Simulation summary

- Mg$_2$SnSiAs$_4$ in I$\bar{4}$, Al substitutional on Sn, growth conditions giving the lowest defect formation energy: r2SCAN+rVV10 with HSE06 band edges defect formation energy of the +1 charge state for E$_F$ at the valence band edge 1.46 eV, defect formation energy of the 0 charge state for E$_F$ at the valence band edge 1.22 eV, defect formation energy of the -1 charge state for E$_F$ at the valence band edge 1.26 eV
- SrSnO$_3$ in Imma, antisite Sn on the Sr sublattice, growth conditions giving the lowest defect formation energy: r2SCAN with HSE06 band edges (remark: further charges may be stable; The perfect crystal gains by a distortion that a defect or a carrier set off in another calculation, so it is probably unstable at 0 K, and these numbers are for the undistorted form) defect formation energy of the +2 charge state for E$_F$ at the valence band edge -3.61 eV, defect formation energy of the +1 charge state for E$_F$ at the valence band edge -1.01 eV, defect formation energy of the 0 charge state for E$_F$ at the valence band edge 1.19 eV